SrSnSe2 [Pmc21]; MACE-MPA-0 (machine-learned potential); θD from the mean sound velocity 195.2 K
PtPdZnGa [P4mm], on the lattice of PtPdAgGa; DFT (PBEsol); θD from the mean sound velocity 242.1 K
InAl2P2Sb [Cm]; PET-OMAD-S (machine-learned potential); θD from the mean sound velocity 324.0 K
Al₂SnTe [I4̄2d], on the lattice of Al2SnSe; DFT (r2SCAN); θD from the mean sound velocity 269.4 K